Simulation summary

reaction Rh(EtCp)(cod)* → Rh(cyclo[CH2CH2CHCHCH2CHCHCH])(EtCp)* + H* on Rh(211) precovered with 11.2 H per nm², 1.78 nm² cell, cod: 1,5-cyclooctadiene | RPBE//rev-vdW-DF2 (remark: an adsorbate's ring lies on the surface, and has nearly left its metal; the barrier may be too high, as the path starts above the reactants' lowest state; the reactant is unbound in this method, so this means little) | reaction barrier measured from the adsorbed reactant: 1.40 eV
reaction CH3OH* → CH3* + OH* on Ru(0001) precovered with 1.3 dmbd per nm², 1.59 nm² cell, dmbd: 2,3-dimethylbutadiene | rev-vdW-DF2 (remark: this method missed its lab check on clean surfaces' barriers; only an estimate, as no saddle converged) | reaction barrier measured from the adsorbed reactant: 1.22 eV | reverse reaction barrier with respect to separately adsorbed products: 2.07 eV | energy of the activated complex relative to the reactant in the gas phase: 0.58 eV